First-principles data

DFT (r2SCAN) predicts that YScAl4 (space group F-43m) has a heat of formation of -0.56 eV per atom.
PET-OMat-S+D3(BJ) (machine-learned potential) predicts that Sr₃Mg₃N₂Sb₂ (space group Fmmm) has a heat of formation of -0.81 eV per atom.
r²SCAN+rVV10 predicts that InSBr (space group C2/m) has a heat of formation of -0.98 eV per atom.
hybrid DFT (HSE06) predicts that IrNiGe (space group P4/nmm) has a heat of formation of -0.21 eV per atom.